[r²SCAN+U] Ruddlesden-Popper Sr3Fe2O6(001), O-terminated, with Sr beneath, from the bulk band edges: VBM depth below vacuum = 4.28 eV